First-principles data

KNaCa$_3$Co$_8$Ge$_8$ in I4mm by r2SCAN+rVV10 → calculated band gap 0.0 eV
orthorhombic LaGaO$_3$ by r2SCAN → energy of formation -3.0 eV per atom
LiGeSeS in P-1 by r2SCAN+D4 → volume 22 Å³ per atom
SnGe$_9$ in P2$_1$ by r2SCAN → net moment 0.0 μB per atom
La$_4$Si$_2$AsO$_8$Cl in P2$_1$/m by r2SCAN+rVV10 → calculated band gap 2.4 eV
Nb$_3$VO$_{10}$ in Imm2 by r2SCAN → net moment 0.0 μB per atom
Sc$_3$NiPt$_2$ in P$\bar{3}$m1 by r2SCAN → volume 17 Å³ per atom
ErPdSn in Pnma by r2SCAN → density 10.09 g/cm³, energy above competing phases 10 meV/atom, states at Fermi level 0.40 per eV per atom